- orthorhombic Ca-Ag-Ga compound Ca3Ag5Ga6 (Immm): DFT (r2SCAN) mean Bader effective charge QB of Ca 1.40 e, mean Bader effective charge QB of Ag -0.65 e, mean Bader effective charge QB of Ga -0.16 e